Computed values

Calculations on an O atom (bonded to 2 In and 1 Ga; to 2 In and 2 Ga without the defect; 3.74 Å from the defect) at interstitial H (charge -1; as H on metal; nearest metals In at 1.8 Å, In at 2.0 Å, Ga at 3.1 Å, Ga at 3.5 Å and Ga at 3.7 Å) in amorphous In-Ga oxide (In:Ga = 1:1) with HSE06 on r²SCAN geometries (remark: such values missed their lab check; a learned potential made the glass; usually not the lowest form at this charge) yield a ¹⁷O quadrupolar coupling constant C_Q of 4.86 MHz.
With HSE06 on r²SCAN geometries, we obtain for an O atom (bonded to 3 Ga at 1.81 to 2.03 Å) in amorphous Ga-Zn oxide (Ga:Zn = 5:1) (defect-free, quenched sample 4) (remark: such values missed their lab check; a learned potential made the glass) a ¹⁷O quadrupolar coupling constant C_Q of 5.41 MHz.